Computed values

According to PBEsol ΔSCF on r2SCAN+rVV10 geometries, a surface Mo atom (bonded to 10 Mo, and to N and Ta of the adsorbate; 0.2 Å above the adsorbate-free surface's top heavy atom) beside reacted Ta(NMe2)5 (split into C8H24N4Ta (on Mo) and C2H6N (on Mo)) on uncovered (110) face of molybdenum (adsorbed at an areal density of 0.89/nm²) (remark: its lab check passed, but had no case like this; other products may be lower) has a core-level Mo 3d5/2 binding energy (from the Fermi level, calibrated to one measured line) of 227.85 eV and a core-level Mo 3d5/2 binding-energy shift (relative to the substrate's own line) of -0.04 eV.